First-principles data

We ran PBE+D3(BJ) on BiSb3SeS2Te3 (Cm, monoclinic) and found that its S–neighbour distance averaged over the 3 closest atoms is 2.796 angstrom. When HfZrSO3 (Amm2) is calculated with DFT-PBE, the S–neighbour distance averaged over the 3 closest atoms is 2.529 angstrom. When Bi4Sb4Se3S3Te6 (Pm, monoclinic) is calculated with PBE+D3(BJ), the S–neighbour distance averaged over the 3 closest atoms is 2.890 angstrom and the Se–neighbour distance averaged over the 3 closest atoms is 2.949 angstrom. We ran PBE+D3(BJ) on In3GaS4 (Pm, monoclinic) and found that its S–neighbour distance averaged over the 3 closest atoms is 2.488 angstrom. We ran PBE+D3(BJ) on tungsten sulfoselenide (Cm, monoclinic) and found that its S–neighbour distance averaged over the 3 closest atoms is 2.405 angstrom and its Se–neighbour distance averaged over the 3 closest atoms is 2.539 angstrom. We ran rev-vdW-DF2 on W3Te5S (Cm) and found that its S–neighbour distance averaged over the 3 closest atoms is 2.415 angstrom and its Te–neighbour distance averaged over the 3 closest atoms is 2.740 angstrom. When Bi2Sb2Se3S3 (Cm) is calculated with PBE+D3(BJ), the S–neighbour distance averaged over the 3 closest atoms is 2.842 angstrom. We ran DFT-PBE on Pt3ZnS5O (Amm2, orthorhombic) and found that its S–neighbour distance averaged over the 3 closest atoms is 2.408 angstrom. When WMo3Te4SSe3 (Pm) is calculated with r2SCAN+rVV10, the S–neighbour distance averaged over the 3 closest atoms is 2.419 angstrom and the Te–neighbour distance averaged over the 3 closest atoms is 2.721 angstrom. We ran DFT (r2SCAN) on Cs2Y2Hg2Se5S (Amm2, orthorhombic) and found that its S–neighbour distance averaged over the 3 closest atoms is 2.731 angstrom. When W3MoSeS5Te2 (Pm, monoclinic) is calculated with r2SCAN+D3(BJ), the S–neighbour distance averaged over the 3 closest atoms is 2.411 angstrom and the Se–neighbour distance averaged over the 3 closest atoms is 2.530 angstrom. We ran DFT (r2SCAN) on Pb6Te2SSe3 (Cm, monoclinic) and found that its S–neighbour distance averaged over the 3 closest atoms is 2.834 angstrom and its Te–neighbour distance averaged over the 3 closest atoms is 3.117 angstrom. When Bi3SbSe2STe3 (Cm) is calculated with PBE+D3(BJ), the S–neighbour distance averaged over the 3 closest atoms is 2.741 angstrom and the Se–neighbour distance averaged over the 3 closest atoms is 2.873 angstrom. We ran DFT-PBE on HfZrS3O (Amm2, orthorhombic) and found that its S–neighbour distance averaged over the 3 closest atoms is 2.551 angstrom. We ran DFT (r2SCAN) on Zr2Se3S (P2_1, monoclinic) and found that its S–neighbour distance averaged over the 3 closest atoms is 2.715 angstrom and its Se–neighbour distance averaged over the 3 closest atoms is 2.708 angstrom. We ran r2SCAN+rVV10 on WMo3S5Se3 (Pm, monoclinic) and found that its S–neighbour distance averaged over the 3 closest atoms is 2.407 angstrom. When Hf3ZrTeS4Se3 (Cm, monoclinic) is calculated with r2SCAN+D3(BJ), the S–neighbour distance averaged over the 3 closest atoms is 2.553 angstrom and the Te–neighbour distance averaged over the 3 closest atoms is 2.887 angstrom. When Ca2SeSO6 (Pmn2_1, orthorhombic) is calculated with DFT-PBE, the S–neighbour distance averaged over the 3 closest atoms is 1.559 angstrom. We ran PBE+D3(BJ) on In3Sb3SeS8 (Cm, monoclinic) and found that its S–neighbour distance averaged over the 3 closest atoms is 2.664 angstrom.